Calculated properties

formula & functional & remark & reaction energy with each species adsorbed separately [eV] \\
\hline
CH* → C* + H* on Mo(111) & r²SCAN+rVV10//rev-vdW-DF2 & not checked against measurements & -0.04 \\
cyclo[C(CHC)CHCCHCHCH]* + O* → cyclo[C(CHC)CCCHCHCH]* + OH* on Ru(0001) & r²SCAN+rVV10//rev-vdW-DF2 & not checked against measurements & 1.05 \\